Simulation summary

[DFT (PBE)] MgZn5O6 (space group Cm), +3.6% uniaxial strain along [001]: longest O–X distance (X = first-shell neighbor) = 2.026 Å, mean transverse strain ε_trans = -1.279 %
[optB86b-vdW] fluorite-type PtGa2: formation energy = -0.55 eV/atom